Calculated properties

r2SCAN+rVV10 run on NH2 on (2×2)-reconstructed GaAs(100) terminated in As–S bonded pairs, molecularly adsorbed at 0.78 per nm² (remark: a bond of the surface opens) finished: deformation energy of the surface = 1.11 eV, deformation energy of the adsorbate = 0.04 eV, interaction energy of the deformed adsorbate and surface = -2.96 eV, nonlocal dispersion term of the adsorption energy = -0.11 eV, zero-point energy change on adsorption = 0.17 eV, highest harmonic wavenumber of the adsorbate = 3605 cm-1